DFT results

Rb₂YScSe₂S₂ (P2/m) was studied in DFT-r2SCAN, where its mh* (harmonic average over directions) equals 0.496 mₑ, its maximum phonon frequency at Γ (simulation cell) equals 273.8 cm-1 and its mixing energy relative to Rb₂YScSe₄ and Rb₂YScS₄ in the P2/m structure equals 4.819 meV per atom.
K₂BaMoWO₈ (R3m) was studied in r²SCAN-L (remark: doubtful), where its mh* (harmonic average over directions) equals 4.073 mₑ.
LaBiO₂Br₂ (P4mm) was studied in DFT-r2SCAN, where its mh* (harmonic average over directions) equals 1.369 mₑ.
Within HSE06+D3(BJ), Sb3AsO4F4 (P1) (remark: doubtful: it relaxed to a cell whose proportions differ from the given one's by over 8%) is found to have a mh* (harmonic average over directions) of 1.433 mₑ, a shear modulus (VRH average) of 10.97 GPa, an aggregate Young's modulus Y (VRH) of 25.34 GPa, a maximum phonon frequency at Γ (simulation cell) of 780.6 cm-1 and a polycrystalline Poisson's ratio ν (Hill average) of 0.155.
SrGeF₆ (strontium hexafluorogermanate) (R3̄m) was studied in TASK, where its mh* (harmonic average over directions) equals 2.947 mₑ.
Within r²SCAN+D4, RbAuH2I4 (I222) is found to have a mh* (harmonic average over directions) of 1.094 mₑ.
Mg₄ZnS₂TeSe₂ (Cm) was studied in DFT-r2SCAN, where its mh* (harmonic average over directions) equals 0.592 mₑ, its maximum phonon frequency at Γ (simulation cell) equals 366.4 cm-1 and its mixing energy relative to Mg₄ZnS₂Se₃ and Mg₄ZnS₂Te₃ in the Imm2 structure equals 14.27 meV per atom.
Within DFT-r2SCAN, SrH₄O₂BrCl (Cm) (remark: doubtful) is found to have a mh* (harmonic average over directions) of 1.955 mₑ.